{"compound": "CuAuSn", "space_group": "I4/mmm", "method": "OFR2", "N(E) within ~0.2 eV of EF [states/eV per atom]": 0.301}
{"compound": "cubic CaLaGa4", "space_group": "F-43m", "system": "on the lattice of CaLaAl4", "method": "LDA", "N(E) within ~0.2 eV of EF [states/eV per atom]": 0.588}
{"compound": "cubic Ti5Ir3", "space_group": "Im-3m", "method": "r²SCAN", "N(E) within ~0.2 eV of EF [states/eV per atom]": 0.922, "G_Hill [GPa]": 59.43, "VRH-averaged elastic modulus E [GPa]": 162.9, "elastic modulus C11 [GPa]": 259.4, "elastic modulus C12 [GPa]": 185.1, "elastic modulus C44 [GPa]": 81.42}
{"compound": "MgRh5P", "space_group": "P4/mmm", "method": "GGA-PBEsol", "N(E) within ~0.2 eV of EF [states/eV per atom]": 0.829}
{"compound": "cubic Ni6BBi2", "space_group": "Fm-3m", "method": "GGA-PBEsol", "N(E) within ~0.2 eV of EF [states/eV per atom]": 0.889}
{"compound": "trigonal Ti3SeTe5", "space_group": "P3m1", "system": "+4.5% shear strain between [1-100] and [11-20]", "method": "rev-vdW-DF2", "N(E) within ~0.2 eV of EF [states/eV per atom]": 0.501, "strain energy Es [meV per atom]": 5.755, "shear stress τ [GPa]": 1.520}
{"compound": "Hf6AlGaN2", "space_group": "Amm2", "system": "+1.6% uniaxial strain along [001]", "method": "WC", "N(E) within ~0.2 eV of EF [states/eV per atom]": 0.482}
{"compound": "monoclinic FeCo4Ga", "space_group": "C2/m", "method": "TM", "N(E) within ~0.2 eV of EF [states/eV per atom]": 0.820, "spin polarization near EF [%]": -55.28, "largest local magnetic moment (spin contribution) [μ_B]": 2.686}
{"compound": "tetragonal GeTa4C4Sn", "space_group": "I-4", "method": "r²SCAN", "N(E) within ~0.2 eV of EF [states/eV per atom]": 0.511}
{"compound": "hexagonal Zr4C2TeSe", "space_group": "P-6m2", "method": "N12", "N(E) within ~0.2 eV of EF [states/eV per atom]": 0.215}
{"compound": "V2Ta2Mo3", "space_group": "C2/m", "system": "on the lattice of V2W2Mo3", "method": "LAK", "N(E) within ~0.2 eV of EF [states/eV per atom]": 0.751}
{"compound": "monoclinic Sr3In2Ge4", "space_group": "C2/m", "system": "on the lattice of Ba3In2Ge4", "method": "r²SCAN", "N(E) within ~0.2 eV of EF [states/eV per atom]": 0.089}
{"compound": "trigonal WV2Se4Te2", "space_group": "P3m1", "system": "no spin", "method": "MVS", "N(E) within ~0.2 eV of EF [states/eV per atom]": 0.926}
{"compound": "trigonal BaIrRhO6", "space_group": "P312", "system": "at 4 GPa", "method": "r²SCAN", "remark": "doubtful: the average over energy may be far from the value at the Fermi level itself, and can even change the other way", "N(E) within ~0.2 eV of EF [states/eV per atom]": 0.468}
{"compound": "trigonal TiSi3NbC5", "space_group": "P3m1", "method": "r²SCAN", "N(E) within ~0.2 eV of EF [states/eV per atom]": 0.295}
{"compound": "body-centered tetragonal elemental tin", "space_group": "I4/mmm", "method": "GGA-PBEsol", "N(E) within ~0.2 eV of EF [states/eV per atom]": 0.538, "⟨vF⟩ [10⁵ m/s]": 15.18, "G_Hill [GPa]": 14.21, "VRH-averaged elastic modulus E [GPa]": 39.23, "elastic modulus C11 [GPa]": 61.08, "elastic modulus C12 [GPa]": 47.13, "experiment": "Sn (body-centred tetragonal, I41/amd): Young's modulus = 55 GPa; Sn (β (tetragonal), I41/amd): shear modulus = 20.6 GPa"}
{"compound": "monoclinic DyIBr", "space_group": "P21/m", "method": "r²SCAN+D3(BJ)", "N(E) within ~0.2 eV of EF [states/eV per atom]": 1.522, "spin polarization near EF [%]": -71.87, "largest local magnetic moment (spin contribution) [μ_B]": 4.140}
{"compound": "monoclinic ZrPd2NiSi4", "space_group": "Pm", "method": "HSE", "N(E) within ~0.2 eV of EF [states/eV per atom]": 0.252}
{"compound": "rhombohedral Fe3IrSi4", "space_group": "R3", "method": "MN15-L", "N(E) within ~0.2 eV of EF [states/eV per atom]": 0.527, "spin polarization near EF [%]": -50.12, "largest local magnetic moment (spin contribution) [μ_B]": 1.669}
{"compound": "MnFeNi4Ga2", "space_group": "P4/mmm", "method": "r²SCAN", "N(E) within ~0.2 eV of EF [states/eV per atom]": 0.410, "spin polarization near EF [%]": -18.27, "largest local magnetic moment (spin contribution) [μ_B]": 3.735}
{"compound": "LaPtAu2", "space_group": "C2/c", "system": "at 4.5 GPa", "method": "r²SCAN+rVV10", "N(E) within ~0.2 eV of EF [states/eV per atom]": 0.375}
{"compound": "tetragonal BaRhCoSn2", "space_group": "P4/nmm", "method": "GGA-PBEsol", "remark": "doubtful", "N(E) within ~0.2 eV of EF [states/eV per atom]": 0.789}
{"compound": "monoclinic VPd6Au2", "space_group": "C2/m", "method": "GGA-PBEsol", "N(E) within ~0.2 eV of EF [states/eV per atom]": 0.989, "spin polarization near EF [%]": 28.85, "largest local magnetic moment (spin contribution) [μ_B]": 0.708}
{"compound": "tetragonal Sc5GeTe4", "space_group": "I4/m", "system": "+1.5% shear strain between [100] and [001]", "method": "GGA-PBEsol", "N(E) within ~0.2 eV of EF [states/eV per atom]": 0.614, "strain energy Es [meV per atom]": 0.439, "shear stress τ [GPa]": 0.390}
{"compound": "rhombohedral V6NO", "space_group": "R-3", "method": "vdW-DF-cx", "N(E) within ~0.2 eV of EF [states/eV per atom]": 0.846}
{"compound": "trigonal Co3NiAl4", "space_group": "P3m1", "method": "r²SCAN+rVV10", "N(E) within ~0.2 eV of EF [states/eV per atom]": 0.598, "spin polarization near EF [%]": -40.68, "G_Hill [GPa]": 58.97, "VRH-averaged elastic modulus E [GPa]": 154.1, "elastic modulus C11 [GPa]": 234.7, "elastic modulus C12 [GPa]": 103.6}
{"compound": "cubic Sr6In2O", "space_group": "Fm-3m", "system": "+1% uniaxial strain along [111], other dimensions held", "method": "GGA-PBEsol", "N(E) within ~0.2 eV of EF [states/eV per atom]": 1.209, "strain energy Es [meV per atom]": 0.579, "tension-positive uniaxial stress [GPa]": 0.569}
{"compound": "cubic Zr4BN3", "space_group": "Pm-3m", "method": "r²SCAN", "N(E) within ~0.2 eV of EF [states/eV per atom]": 0.300}
{"compound": "orthorhombic Ni3Cu2Zn3", "space_group": "Immm", "system": "+3% biaxial strain in the (001) plane, other dimensions held", "method": "GGA-PBEsol", "N(E) within ~0.2 eV of EF [states/eV per atom]": 0.416, "strain energy Es [meV per atom]": 23.60, "avg. in-plane stress (+ = tension) [GPa]": 10.19}
{"compound": "cubic PdAgZnCd", "space_group": "F-43m", "method": "r²SCAN+SOC", "N(E) within ~0.2 eV of EF [states/eV per atom]": 0.297, "⟨vF⟩ [10⁵ m/s]": 12.41}
{"compound": "cubic BaNbO3", "method": "SCAN+rVV10", "N(E) within ~0.2 eV of EF [states/eV per atom]": 0.249}
{"compound": "tetragonal V5MnSi2", "space_group": "P-4m2", "method": "SCAN", "N(E) within ~0.2 eV of EF [states/eV per atom]": 0.613}